Calculated properties

Calculations on Zr in siliceous STF zeolite containing 0 Ge with PBE-D3 yield a magnitude of the H₂O adsorption energy of 86.4 kJ mol⁻¹, a magnitude of the CH₃CN adsorption energy of 112 kJ mol⁻¹, a density of 1.76 g/cm3 and a diameter of the largest free sphere (D_f) of 4.7 Å.